First-principles data

Q: What does GW (G0W0 from LDA) give for CaMgAsBr (space group Pmm2, No. 25)?
A: The calculated E_g^dir is 2.027 eV.

Task: estimate the EAM (force field) result for TiTaCo6 (space group P4/mmm, No. 123).
Answer: V/N 12.5 Å^3/atom

Q: What does GGA-PBEsol give for Te2P2O9 (space group Cc) (+1.5% uniaxial strain along [100], other dimensions held) (remark: doubtful)?
A: The CBM effective mass is 2.62 m₀.

Task: estimate the PET-MAD-S 1.6 (machine-learned potential) result for Mg2Cd4S3Se3 (space group P3m1, No. 156) (at p = 8 GPa).
Answer: V/N 23.3 Å^3/atom